DFT results

[r2SCAN] ordered SrRu2GeAs0.5P0.5 (space group Amm2), (100) biaxial strain, ε = -2%: longest distance from Ge to its first shell of neighbours = 2.430 Å, strain normal to the (100) plane = 0.845 %
[PBEsol] LuCr2Si2 (space group I4/mmm): volume = 15.1 Å³/atom
[r2SCAN] NaLiTa2S4 (space group P-3m1) (remark: without LO-TO splitting): highest zone-center phonon = 431 cm-1
[HSE06+D3(BJ)] TaBTe (space group R-3m) (remark: without LO-TO splitting): highest zone-center phonon = 649 cm-1
[HSE06] Ni4SeO3 (space group I-42m): volume = 11.8 Å³/atom
[PBEsol] CaAg2Ga (space group R-3m) (remark: without LO-TO splitting): highest zone-center phonon = 207 cm-1
[HSE06] Pd3AgCu2 (space group P-3m1): calculated band gap = 0.00 eV
[r2SCAN] Ag2AuIn (space group P4/mmm): density of states within about 0.4 eV of the Fermi level = 0.287 states/eV per atom, highest zone-centre vibration of the computed cell = 155.9 cm⁻¹
[PBEsol] Ag3AsS2Te2 (space group C2) (remark: without LO-TO splitting): highest zone-center phonon = 329 cm-1
[PBEsol] Pb4S3O5 (space group P1): formation energy = -0.44 eV/atom
[rSCAN] BaSrAgBi (space group F-43m), at 4 GPa: volume = 31.7 Å³/atom
[HSE06] AgCu2 (space group I4/mcm): density of states within about 0.2 eV of the Fermi level = 0.227 states/eV per atom
[AM05] ScZn2GaAl (space group Imm2): density of states within about 0.2 eV of the Fermi level = 0.244 states/eV per atom
[HSE06+D3] Al2SeSBr2 (space group P-1): density = 3.119 g/cm³, mean distance to the nearest neighbour = 2.283 Å, lattice constant a = 7.492 Å, lattice constant b = 7.501 Å, lattice constant c = 8.040 Å, mean distance from the Br site to its first shell of neighbours = 2.245 Å
[WC] ordered SrSe0.75S0.25 (space group Pm-3m): calculated band gap = 2.37 eV
[r2SCAN] C40 chromium disilicide: lattice constant a = 4.366 Å, lattice constant c = 6.316 Å, density = 5.167 g/cm³, mean distance to the nearest neighbour = 2.453 Å, shortest distance from Si to its first shell of neighbours = 2.452 Å, longest distance from Si to its first shell of neighbours = 2.525 Å [measured: a = 4.42 Å (γ hP9), density 4.99 g/cm³ (298 K, X-ray density)]
[LDA] AgCuCdSnSe4 (space group I-4): volume = 24.9 Å³/atom
[LDA] Hg7Sn (space group Fm-3m): bulk modulus = 54 GPa
[HISS] SrNiSi (space group P4/nmm) (remark: without LO-TO splitting): highest zone-center phonon = 360 cm-1
[r2SCAN-L] Y2SeH4 (space group R-3m): formation energy = -1.10 eV/atom
[r2SCAN] Zr2CuZn (space group P4/mmm): lowest optical phonon at the zone centre (negative if imaginary) = 109.8 cm⁻¹
[LDA] Ta3VRh4 (space group I4/mmm): density of states within about 0.4 eV of the Fermi level = 0.912 states/eV per atom
[PBEsol+U] Ag2Zn2TeO6 (space group C2/m), at p = 4 GPa: calculated smallest direct gap = 0.865 eV
[AM05] NbWMo2 (space group P4/mmm): volume = 15.8 Å³/atom